DFT results

Within GGA-PBEsol, SrBa2Si6 (space group P-3m1) (-1.5% (10-10) biaxial strain) is found to have a mean density of states in a window of roughly ±0.2 eV centred on E_F of 0.326 states/eV per atom, an E(ε) − E(0) of 3.760 meV per atom and an average in-plane stress (σ_xx + σ_yy)/2 (tensile > 0) of -1.567 GPa.
Within r²SCAN, Ta3HfSi4 (space group Pmm2) is found to have a mean density of states in a window of roughly ±0.2 eV centred on E_F of 0.397 states/eV per atom.
Within GGA-PBEsol, A15 Ta3Si (space group Pm-3n) is found to have a mean density of states in a window of roughly ±0.2 eV centred on E_F of 1.044 states/eV per atom.
TaP (space group P-6m2) was studied in PW91+SOC, where its mean density of states in a window of roughly ±0.2 eV centred on E_F equals 0.140 states/eV per atom.
As measured, unstrained MnAu2 (tetragonal, I4/mmm) has an ordered moment of 3.04 μB (for Mn, 290 K). Within GGA-PBE, MnAu2 (space group I4/mmm) (on the lattice of BeAu2) is found to have a mean density of states in a window of roughly ±0.2 eV centred on E_F of 0.519 states/eV per atom, a Fermi velocity averaged over the Fermi surface of 6.210 10⁵ m/s, a spin polarisation near the Fermi level of -43.29 % and a largest atomic spin magnetic moment of 3.614 μ_B.
ScCo3B2 (space group P6/mmm) (on the lattice of ErCo3B2) was studied in GGA-PBEsol, where its mean density of states in a window of roughly ±0.2 eV centred on E_F equals 0.548 states/eV per atom and its largest atomic spin magnetic moment equals 0.000 μ_B.
Within optB88-vdW, CsCl-type AgCd (in the unit cell of MgAg) is found to have a mean density of states in a window of roughly ±0.2 eV centred on E_F of 0.250 states/eV per atom.
Within GGA-PBEsol, Ga2CO (space group P3m1) (P = 2.5 GPa) is found to have a mean density of states in a window of roughly ±0.2 eV centred on E_F of 0.130 states/eV per atom.
Within GGA-PBE, CdAg2Li (space group Fm-3m) is found to have a mean density of states in a window of roughly ±0.2 eV centred on E_F of 0.317 states/eV per atom, a Fermi velocity averaged over the Fermi surface of 11.41 10⁵ m/s, a G_VRH of 10.30 GPa, an E_VRH of 29.22 GPa, a stiffness matrix element C11 of 60.60 GPa and a stiffness matrix element C12 of 59.51 GPa.
Within vdW-DF-C09, VWC2 (space group Pmm2) (-2.25% (100) biaxial strain) is found to have a mean density of states in a window of roughly ±0.2 eV centred on E_F of 0.679 states/eV per atom, a Fermi velocity averaged over the Fermi surface of 3.269 10⁵ m/s, an E(ε) − E(0) of 22.52 meV per atom and an average in-plane stress (σ_xx + σ_yy)/2 (tensile > 0) of -17.59 GPa.
Ga2AlNSb2 (space group I-4m2) was studied in RPBE, where its mean density of states in a window of roughly ±0.2 eV centred on E_F equals 0.297 states/eV per atom.
In4NPAs2 (space group R3m) (uniaxial strain ∥ [0001]: -1.5%) was studied in LDA, where its mean density of states in a window of roughly ±0.2 eV centred on E_F equals 0.091 states/eV per atom, its E(ε) − E(0) equals 1.816 meV per atom and its applied uniaxial stress (σ > 0 for tension) equals -1.644 GPa.
Within rSCAN, D022 TiAl3 (space group I4/mmm) is found to have a mean density of states in a window of roughly ±0.2 eV centred on E_F of 0.386 states/eV per atom and a Fermi velocity averaged over the Fermi surface of 5.159 10⁵ m/s.
Hf2S3Se (space group P3m1) (on the lattice of Mo2S3Se) was studied in GGA-PBEsol, where its mean density of states in a window of roughly ±0.2 eV centred on E_F equals 0.413 states/eV per atom.
Within GGA-PBEsol, Ba2HfMnO6 (space group P4/mmm) (remark: not the ground state; doubtful) is found to have a mean density of states in a window of roughly ±0.2 eV centred on E_F of 0.266 states/eV per atom and a spin polarisation near the Fermi level of 85.54 %.
Fe3Mo3Ge2 (space group Pmmm) was studied in LDA, where its mean density of states in a window of roughly ±0.2 eV centred on E_F equals 0.978 states/eV per atom, its spin polarisation near the Fermi level equals -39.99 % and its largest atomic spin magnetic moment equals 2.177 μ_B.